Task: estimate the DFT (LDA) result for the L21 AlNi₂Ta(110) surface (d_slab = 6.3 Å).
Answer: work function 4.66 eV

Task: estimate the DFT-r2SCAN result for a thin film exposing the (001) face of SnTa (thickness: approx. 11 Å).
Answer: work function 4.08 eV

Q: What does HISS give for the (010) surface of Ti5WGe2Si2 (Cmmm) (6.5 Å film)?
A: The work function is 3.96 eV.

Q: What does DFT-HSE06 give for the Zn₄Rh₅Si(110) surface (P4/mmm) (d_slab = 6.2 Å)?
A: The work function is 4.84 eV.

Task: estimate the DFT-r2SCAN result for the (100) surface of Mg6RhAg (I4/mmm) (6.8 Å film).
Answer: work function 3.87 eV

Q: What does DFT-r2SCAN give for a (001) film of ZrGa2Al3 (about 12 Å thick (on the ordered crystal's own axes))?
A: The work function is 4.12 eV.

Q: What does DFT-HSE06 give for the NiSrGeN(100) surface (P4/nmm) (d_slab = 5.6 Å)?
A: The work function is 3.23 eV.

Q: What does DFT-HSE06 give for the (100) surface of Ca2LaIr (Pnma) (11.3 Å film)?
A: The work function is 2.96 eV.

Q: What does DFT-PBEsol give for the CuNb₅(110) surface (P4/mmm) (d_slab = 4.7 Å)?
A: The work function is 4.47 eV.

Task: estimate the HISS result for the BiYLa(100) surface (P4/nmm) (d_slab = 11.5 Å).
Answer: work function 3.20 eV

Task: estimate the vdW-DF2 result for the (100) surface of TiVAs (P4/nmm) (5.3 Å film).
Answer: work function 3.79 eV

Q: What does DFT-HSE06 give for a thin film exposing the (110) face of AlZnCuPd (≈11 Å thick, Al → In substitution at the outermost Al sites)?
A: The work function is 4.50 eV.

Q: What does BEEF-vdW give for the Cu₄MnS₅(100) surface (I4̄) (d_slab = 8.1 Å)?
A: The work function is 5.85 eV.

Task: estimate the mTASK result for the PtTa₂(100) surface (I4/mcm) (d_slab = 12.7 Å).
Answer: work function 3.17 eV

Q: What does MS0 give for the CoZrGe(100) surface (P4/nmm) (d_slab = 5.7 Å)?
A: The work function is 3.68 eV.

Task: estimate the DFT-r2SCAN result for the (10-10) surface of YNiIn (P-62m) (19.1 Å film).
Answer: work function 3.27 eV

Q: What does HISS give for the fluorite PaO₂(110) surface (d_slab = 5.7 Å)?
A: The work function is 2.06 eV.

Task: estimate the DFT-r2SCAN result for the (110) surface of Ni2AgCuIn8 (P422) (9.3 Å film).
Answer: work function 4.54 eV

Task: estimate the DFT-PBEsol result for the (100) surface of BaZnAl3 (I-4m2) (11.2 Å film).
Answer: work function 3.54 eV

Task: estimate the DFT-r2SCAN result for the (110) surface of TaNbMo2 (P4/mmm) (9.0 Å film).
Answer: work function 4.56 eV

Task: estimate the DFT-r2SCAN result for the Ir₈Fe₃(100) surface (C2/m) (d_slab = 8.1 Å) (remark: doubtful).
Answer: work function 5.03 eV

Task: estimate the DFT-PBEsol result for the AgPrSb₂(101) surface (P4/nmm) (d_slab = 8.0 Å).
Answer: work function 4.51 eV

Task: estimate the DFT-r2SCAN result for the NiAs-type NbS(112̄0) surface (d_slab = 6.5 Å).
Answer: work function 3.92 eV

Q: What does r2SCAN+rVV10 give for the IrF₃(101̄0) surface (R3̄c) (d_slab = 4.3 Å) (remark: doubtful)?
A: The work function is 7.43 eV.

Task: estimate the DFT-r2SCAN result for the Pd₇Pt₂(112̄0) surface (P3̄1m) (d_slab = 9.5 Å).
Answer: work function 5.06 eV

Task: estimate the vdW-DF result for the Au₂Ba(110) surface (I4₁/amd) (d_slab = 7.8 Å).
Answer: work function 2.31 eV

Task: estimate the DFT-PBEsol result for the FeZr₃(100) surface (Cmcm) (d_slab = 6.5 Å).
Answer: work function 3.49 eV

Task: estimate the DFT-PBEsol result for the Ni₈Pt(101) surface (I4/mmm) (d_slab = 12.8 Å).
Answer: work function 4.86 eV

Task: estimate the DFT (LDA) result for the MoHfGe(100) surface (Pnma) (d_slab = 10.4 Å).
Answer: work function 3.60 eV

Q: What does DFT-PBEsol give for a thin film exposing the (101̄1) face of SnFe (≈8 Å thick, Sn → Pb substitution at the outermost Sn sites)?
A: The work function is 4.19 eV.

Task: estimate the DFT-PBEsol result for the ordered Zr₀.₈Ti₀.₂Zn(110) surface (P4/mmm) (d_slab = 9.2 Å).
Answer: work function 4.11 eV

Q: What does DFT-HSE06 give for the Zn₃YCa₂(110) surface (P4/mmm) (d_slab = 7.6 Å)?
A: The work function is 3.30 eV.